Within PBEsol, a (11-20) slab of BeCdHgS<sub>3</sub> (space group P3m1, no. 156) (3.9 Å film) is found to have a surface energy of 0.19 J m-2.
Within HSE06, the (110) surface of MgSnBi2 (space group I-42d) (14.2 Å film) is found to have a theoretical band gap E<sub>g</sub> of 0.60 eV.
Within r²SCAN+D3(BJ), Br<sub>2</sub>O<sub>2</sub>Os (space group Fmmm, no. 69) is found to have a theoretical band gap E<sub>g</sub> of 0.00 eV.
Within LDA, Ag substituting for In (Ag<sub>In</sub>) in CaIn<sub>2</sub> (space group P6<sub>3</sub>/mmc, no. 194) (8.33% Ag) is found to have a near-Fermi-level density of states (DOS, window half-width ≈ 0.4 eV) of 0.324 states/eV per atom.
Within HSE06, a neutral Ni vacancy defect (Vac<sub>Ni</sub>) (site 1 of 4) in InNi<sub>8</sub>Sc<sub>3</sub> (space group P3m1, no. 156) (36-atom cell) is found to have a near-Fermi-level density of states (DOS, window half-width ≈ 0.4 eV) of 0.463 states/eV per atom.
Within r2SCAN, the (001) surface of CoNi2 (space group C2/c) (12.0 Å film) is found to have a near-Fermi-level density of states (DOS, window half-width ≈ 0.2 eV) of 0.954 states/eV per atom, a spin polarization near the Fermi level of -71.45 % and a maximum local spin moment of 2.077 Bohr magnetons.
ordered Hf<sub>0.5</sub>Ti<sub>0.5</sub>GeO<sub>4</sub> (space group Cm, no. 8) was studied in PBEsol, where its theoretical largest gap near E<sub>F</sub> equals 2.905 eV and its theoretical energy of the lowest unoccupied state relative to the highest occupied state equals 2.905 eV.
Within r2SCAN, a (001) slab of Ag<sub>2</sub>F<sub>8</sub>Rh (space group C2/m, no. 12) (8.7 Å film) (remark: doubtful) is found to have a workfunction of 7.65 eV.
A (110) slab of AlNbTiW (space group F-43m, no. 216) (6.7 Å film) was studied in r2SCAN, where its workfunction equals 4.51 eV.
A sheet of La2SnI2 (space group P-3m1) (3 layers) was studied in HSE06+D3, where its cleavage energy E<sub>cl</sub> equals 0.16 J m-2.
N<sub>2</sub>OZr<sub>2</sub> (space group I4/mmm, no. 139) was studied in HSE06+BSE, where its n<sub>BSE</sub>(589 nm) equals 2.598.
Mg3Se2S (space group Cm) was studied in r2SCAN, where its bulk modulus B equals 53 GPa.
NbNi<sub>2</sub>Si<sub>2</sub> (space group I4/mmm, no. 139) was studied in HISS, where its near-Fermi-level density of states (DOS, window half-width ≈ 0.4 eV) equals 0.290 states/eV per atom.
Within r2SCAN, a (110) slab of B27 titanium monosilicide (7.9 Å film) is found to have a workfunction of 4.04 eV.
A (110) slab of CoV<sub>8</sub> (space group I4/mmm, no. 139) (6.2 Å film) was studied in HSE06 (remark: doubtful: it includes the strain energy of another functional's geometry), where its surface energy equals 3.12 J m-2.
Se substituting for Mg (Se<sub>Mg</sub>) (site 2 of 2) in Mg<sub>3</sub>V<sub>2</sub>O<sub>8</sub> (magnesium orthovanadate) (space group Cmce, no. 64) (1 in 6) was studied in r2SCAN, where its ΔE<sub>sub</sub> equals 8.07 eV.
Sc substituting for Zr (Sc<sub>Zr</sub>) (site 1 of 2) in C<sub>7</sub>Ta<sub>4</sub>Zr<sub>3</sub> (space group C2/m, no. 12) (1 in 9) was studied in HSE06, where its ΔE<sub>sub</sub> equals 0.03 eV.
Within HSE06, a neutral K vacancy defect (Vac<sub>K</sub>) in KSe<sub>4</sub>TeTl (space group Cm, no. 8) (28-atom cell, from the pure elements) (remark: doubtful: it includes the strain energy of another functional's geometry) is found to have a formation enthalpy of 3.13 eV.
Within LDA, ordered Mg<sub>0.5</sub>Zn<sub>0.5</sub>Pd (space group P4/mmm, no. 123) is found to have a near-Fermi-level density of states (DOS, window half-width ≈ 0.2 eV) of 0.270 states/eV per atom and a ⟨v<sub>F</sub>⟩ of 9.156 10⁵ m/s.
A (110) slab of AuB<sub>2</sub>Zr<sub>2</sub> (space group Cmmm, no. 65) (6.1 Å film) was studied in r2SCAN, where its mean NN distance equals 2.112 Å, its film thickness t from the outermost nuclear positions equals 5.214 Å and its shortest interatomic contact equals 1.671 Å.
A 2D form of PtS<sub>6</sub>Sn<sub>2</sub> (space group C2/m, no. 12) (2 layers) was studied in mBEEF, where its electron affinity (EA) equals 4.98 eV.
Within PBEsol, a neutral Zn antisite on the Ni site (Zn<sub>Ni</sub>) (site 1 of 2) in Ni<sub>4</sub>O<sub>5</sub>Zn (space group C2/m, no. 12) (30-atom cell, from the pure elements) (remark: not the ground state) is found to have a formation enthalpy of -1.70 eV.
CaHfN<sub>2</sub> (space group R-3m, no. 166) was studied in PET-MAD-S 1.6 (machine-learned potential), where its atomic volume equals 12.9 Å³/atom.
Within HSE06, Au substituting for Mn (Au<sub>Mn</sub>) in Cs<sub>2</sub>MnCl<sub>4</sub> (dicesium manganese tetrachloride) (space group C2/m, no. 12) (1 in 4) is found to have a theoretical largest gap near E<sub>F</sub> of 3.019 eV, a theoretical energy of the lowest unoccupied state relative to the highest occupied state of 0.000 eV, a net spin magnetization integrated over the cell of 4 Bohr magnetons and a maximum local spin moment of 4.545 Bohr magnetons.